Crystal, Space group, Case, observed, Functional, Remark, Result
tetragonal lanthanum platinum indium boride LaPt2In2B, "P4/mmm, no. 123", -, -, DFT (r2SCAN), -, mass per unit volume 10.80 g/cm³; average nearest-neighbor distance 2.525 angstrom; lattice parameter along the a axis 4.431 angstrom; unit-cell edge length c 6.024 angstrom; mean distance between the platinum site and the 2 closest atoms 2.216 angstrom
CrB-type YSi, "Cmcm, no. 63", -4.5% uniaxial strain along [010], -, hybrid DFT (HSE06), without LO-TO splitting, highest optical phonon frequency at Γ 377 cm-1
Fe3Pb, P63/mmc, -, -, PBEsol+SOC, -, "near-Fermi-level density of states (DOS, window half-width ≈ 0.2 eV) 0.632 states/eV per atom; largest local spin magnetic moment μ_spin 2.488 μ_B; maximum absolute m_orb over all atomic sites 0.082 μ_B"
rhombohedral niobium nitride Nb4N3, "R-3m, no. 166", -, -, rev-vdW-DF2, -, "near-Fermi-level density of states (DOS, window half-width ≈ 0.2 eV) 0.466 states/eV per atom"
tetragonal ZnSc2Zr intermetallic, "P4/mmm, no. 123", -, -, HSE12s+SOC, -, "near-Fermi-level density of states (DOS, window half-width ≈ 0.2 eV) 0.743 states/eV per atom; average v_F 2.685 10⁵ m/s"
monoclinic Zn4Se3Te, "Cm, no. 8", -, -, GW (G0W0 from r²SCAN), -, calculated energy gap 2.16 eV
hexagonal Be2Zr intermetallic, "P6/mmm, no. 191", -, -, PET-MAD-S 1.6 (machine-learned potential), -, atomic volume 13.7 Å3/atom
zincblende CdS, -, +1.6% uniaxial strain along [111], "unstrained CdS (sphalerite, F-43m): band gap 2.4 eV", DD-r²SCANH, -, calculated energy gap 2.56 eV
trigonal NbMoSeTe3, "P3m1, no. 156", +3% biaxial strain in the (0001) plane, -, optB86b-vdW, "doubtful: a missing or small moment may come from starting with too little spin, or none", net magnetic moment μ 0.00 μB/atom
LuSb2O4Cl, P4/mmm, "+2.4% biaxial strain in the (100) plane, other dimensions held", -, DFT (r2SCAN), -, E_strain 9.563 meV/atom; direction-averaged in-plane stress σ_ip (positive for tension) 3.932 GPa
rhombohedral BaIrNiAg intermetallic, "R3m, no. 160", -, -, hybrid DFT (HSE06), -, atomic volume 22.5 Å3/atom
cubic PdGaAl intermetallic, "F-43m, no. 216", -, -, HISS, -, calculated energy gap 0.00 eV